{"compound": "PdCuZnAl", "space_group": "F-43m, #216", "method": "DFT (r2SCAN)", "E_form [eV per atom]": -0.47}